Calculated properties

* short-circuited W(110)/Hf₀.₅Zr₀.₅O₂(001)/W(110) capacitor with a polar Pca2_1 film, 8 cation planes thick, ordered alloy, bcc W strained to fit the film, abrupt single-domain model, polarization counted from cubic fluorite, with 1 O added for each outermost cation at its top interface, polarized away from the top interface: PBEsol with a finer k-mesh on r²SCAN+rVV10 geometries (remark: the same calculation in HSE06 missed its lab check) conduction-band offset from the electrode Fermi level (P away from the interface) 1.81 eV, electron barrier Φe at the interface with positive bound polarization charge 1.65 eV, EF − EV at the interface that the polarisation points away from 2.23 eV, hole barrier height for polarization directed toward the interface 2.40 eV
* clean Cu(111), reaction AlMe3 → C3H8Al* + H* (by C-H scission; AlMe3 = trimethylaluminium) at a full inhibitor layer of butanethiol (bound by BuSH → C4H9S* + ½ H2; 6.1 per nm²), less one molecule per cell,, 1.48 nm² cell, gas at 10 Pa: transition-state theory on rev-vdW-DF2//r²SCAN+rVV10 (remark: not checked against measurements; an unconfirmed saddle; assumes that the H is carried off; with estimated vibrations) log10 of the site-normalised net rate (s⁻¹) at 150 °C, parallel reactions not considered -9.6, log10 of the site-normalised net rate (s⁻¹) at 250 °C, parallel reactions not considered -7.8, log10 of the site-normalised net rate (s⁻¹) at 350 °C, parallel reactions not considered -6.6